Calculated properties

PBEsol gives IGZO (R3m) ((0001) biaxial strain, ε = -2.4%) a lattice constant a of 3.238 Å, a lattice constant c of 26.39 Å, a density of 6.526 g/cm³, a mean distance to the nearest neighbour of 1.971 Å, a shortest distance from Zn to its first shell of neighbours of 1.962 Å and a longest distance from Zn to its first shell of neighbours of 1.975 Å. Measurements on InGaZnO4 (R-3m) find a density of 6.1 g/cm³ (single crystal, epitaxial film, X-ray reflectivity).
PBE gives AlGa3P4 (Pmm2) (-1% uniaxial deformation along [001]) a lattice constant a of 3.907 Å, a lattice constant b of 7.810 Å, a lattice constant c of 5.446 Å, a density of 3.598 g/cm³, a mean distance to the nearest neighbour of 2.378 Å and a shortest distance from Al to its first shell of neighbours of 2.376 Å.
PBE+U gives nickel(II) hexafluoroantimonate (I-42d) a lattice constant a of 7.669 Å and a lattice constant c of 16.38 Å.
PBE+D3(BJ) gives Ti3Se2Te4 (P3m1) (+4.5% uniaxial strain along [11-20]) a lattice constant a of 3.636 Å, a lattice constant c of 18.54 Å, a density of 6.188 g/cm³, a mean distance to the nearest neighbour of 2.646 Å, a shortest distance from Te to its first shell of neighbours of 2.725 Å and a longest distance from Te to its first shell of neighbours of 2.800 Å.